Calculated properties

1. amorphous SiO2 dried to 1.4 free OH per nm², with strained Si atoms exposed, reaction AsH3 → AsH2* + H* (with the H going to the surface's O, opening one of the surface's Si-O bonds), 1.45 nm² cell, gas at 10 Pa: transition-state theory on HSE06-D3(BJ)//r2SCAN+rVV10 (remark: r2SCAN+rVV10 missed its lab check on sticking probabilities; one patch of a glass that a learned potential made; the slab has a lower form) log10 of net reaction events per site per second at 150 °C, disregarding competing reactions -6.2, log10 of net reaction events per site per second at 250 °C, disregarding competing reactions -4.8, log10 of net reaction events per site per second at 350 °C, disregarding competing reactions -3.7, log10 of net reaction events per site per second at 450 °C, disregarding competing reactions -3.1